Simulation summary

Formula	Case	Theory	Remark	log10 of the bimolecular rate constant in cm³/(molecule·s) at 100 °C (high-pressure limit)	log10 of the bimolecular rate constant in cm³/(molecule·s) at 200 °C (high-pressure limit)	log10 of the bimolecular rate constant in cm³/(molecule·s) at 300 °C (high-pressure limit)	log10 of the bimolecular rate constant in cm³/(molecule·s) at 400 °C (high-pressure limit)
gas-phase CpH-elimination reaction Rh(cod)Cp + PH3 → Rh(PH2)(cod) + CpH	cod: 1,5-cyclooctadiene	transition-state theory with Eckart tunneling on r2SCAN-D4//ωB97X-D3(BJ)	the same calculation in ωB97M-V missed its lab check on rates	-27.3	-23.8	-22.0	-20.7